First-principles data

crystal & space group & case & functional & lattice constant a [Å] & lattice constant c [Å] & density [g/cm³] & mean distance to the nearest neighbour [Å] & shortest distance from O to its first shell of neighbours [Å] & longest distance from O to its first shell of neighbours [Å] \\
\hline
Al$_{2}$YLaO$_{6}$ & I$\bar{4}$2m & uniaxial strain ∥ [001]: -1% & DFT-PBEsol & 5.274 & 7.463 & 6.044 & 1.986 & 1.866 & 1.903 \\